Calculated properties

HSE06+SOC run on interface of InGaSb (In fraction 0.125) with AlGaSb (Al fraction 0.25) (substrate: GaSb(001)) finished: electron barrier from the first layer into the second = 0.270 eV, hole barrier from the first layer into the second = 0.157 eV, calculated first layer's gap = 0.453 eV, calculated second layer's gap = 0.880 eV
a dielectric-dependent hybrid+SOC run on interface of CaSnO₃ with PbTiO₃ (substrate: LaAl₀.₅Sc₀.₅O₃(001)) (remark: this method failed a lab check: barrier for electrons) finished: electron barrier from the first layer into the second = -0.787 eV
HSE06+SOC run on Al0.0625Ga0.9375As0.5625Sb0.4375/In0.5625Al0.1875Ga0.25As on InP(001) finished: electron barrier from the first layer into the second = -0.311 eV, hole barrier from the first layer into the second = 0.429 eV, calculated first layer's gap = 0.764 eV, calculated second layer's gap = 0.882 eV
HSE06+SOC run on interface of GaAsP (P fraction 0.125) with AlAsSb (Sb fraction 0.1875) (substrate: GaAs(001)) finished: electron barrier from the first layer into the second = -0.0178 eV, hole barrier from the first layer into the second = 0.152 eV, calculated first layer's gap = 1.40 eV, calculated second layer's gap = 1.54 eV